Computed values

* monoclinic CdCaAs (C2/m, #12): SevenNet-l3i5+D3(BJ) (machine-learned potential) V/N 25.2 A^3/atom